Task: estimate the PBEsol on r2SCAN+rVV10 geometries result for a slab model of the monoclinic Hf<sub>0.5</sub>Zr<sub>0.5</sub>O<sub>2</sub> (001) surface (P21/c, free-standing, 6 cation layers) (alternate Hf and Zr planes, 2×1 cell, no passivation, 2 Sm for Hf and 1 V_O per 53 Å² of cell area, dopants just beneath the outermost cation layer of the face with the lower vacuum level before doping) (remark: the same calculation in r2SCAN+rVV10 missed its lab check; includes a rearrangement of a face with the dopants in the middle).
Answer: segregation energy relative to the film centre, negative if favourable 0.048 eV per Sm